{"compound": "amorphous Al2O3 with 7.2 OH/nm²", "system": "isopropoxodimethylaluminium adsorbed on a full inhibitor layer of aniline (bound by aniline + OH* → C6H6N* + H2O; 4.5 per nm²), less one molecule per cell,, 1.11 nm² surface unit cell", "method": "transition-state theory on ωB97M-V//r2SCAN+rVV10", "remark": "not checked against measurements; one patch of a glass that a learned potential made; the slab has a lower form; with estimated vibrations", "decadic logarithm of the molecular desorption rate constant in s⁻¹ at 150 °C": 9.8, "decadic logarithm of the molecular desorption rate constant in s⁻¹ at 250 °C": 12.3}